First-principles data

dissociation of adsorbed SiBrCl2 into SiBrCl* and Cl* on Si-terminated C54 TiSi2(111) / harmonic transition-state theory on r2SCAN+rVV10//rev-vdW-DF2 (remark: the same calculation in rev-vdW-DF2 missed its lab check on barriers) / log₁₀ of the forward rate constant kf (s⁻¹) at 200 °C: 10.3 / log₁₀ of the forward rate constant kf (s⁻¹) at 300 °C: 10.7 / log₁₀ of the forward rate constant kf (s⁻¹) at 400 °C: 11.0 / log10 of the backward rate constant in site⁻¹ s⁻¹ at 300 °C and unit coverages: 11.1